Formula	System	Functional	Average N–Al bond length over 3 bonds to the defect N [Å]	Total spin magnetic moment [Bohr magnetons]
alpha-alumina	pair made of chlorine replacing oxygen and nitrogen replacing oxygen (ClO–NO), charge state 0, C1 symmetry	r2SCAN meta-GGA	1.851	0